DFT results

The reaction OMe* → O* + CH3* (ligand's decomposition on a metal; following MeOH → OMe* + H) on uncovered Rh(111) surface (0.99 nm² cell) was studied in r2SCAN+rVV10 (remark: r2SCAN+rVV10's magnetism here may be an artefact), where its TS bond length of the O–C bond that is cleaved equals 1.86 Å and its lower bound on the TS imaginary frequency equals 649 cm^-1.